DFT results

ScHf2Zr4 (R-3m), (0001) surface, 17.9 Å film
functional: PBEsol
surface formation energy: 1.70 J m⁻²